According to GGA-PBEsol, GaGe (space group No. 216) (lattice fixed to that of SnGe) has a bulk elastic modulus of 16 GPa.
According to r²SCAN, silver metavanadate (space group No. 227) has a bulk elastic modulus of 164 GPa.
At the MACE-MPA-0 (machine-learned potential) level, RhCuAl4 (space group No. 123) shows a bulk elastic modulus of 111 GPa.
At the PET-OMat-S (machine-learned potential) level, WMoN2 (space group No. 164) shows a bulk elastic modulus of 351 GPa.
At the Stillinger-Weber (force field) level, Cd5S3SeTe (space group No. 44) shows a bulk elastic modulus of 55 GPa.
At the GFN1-xTB (tight binding) level, CoNi3GeSi3 (space group Pm) (remark: doubtful: it relaxed to a cell whose proportions differ from the given one's by over 8%) shows a bulk elastic modulus of 107 GPa.
According to PET-OMAD-S (machine-learned potential), In5P2As3 (space group R3m) has a bulk elastic modulus of 57 GPa.
At the PET-MAD-S 1.6 (machine-learned potential) level, Ta5NbN6 (space group No. 8) shows a bulk elastic modulus of 273 GPa.
At the MACE-MPA-0 (machine-learned potential) level, LaAgSTe (space group No. 14) shows a bulk elastic modulus of 54 GPa.
According to SevenNet-l3i5 (machine-learned potential), ZrMoS8 (space group No. 89) has a bulk elastic modulus of 51 GPa.
At the MACE-MPA-0+D3(BJ) (machine-learned potential) level, LaY2LuO6 (space group Pm) shows a bulk elastic modulus of 136 GPa.
At the EAM (force field) level, Co2PtNi (space group Cmmm) shows a bulk elastic modulus of 195 GPa.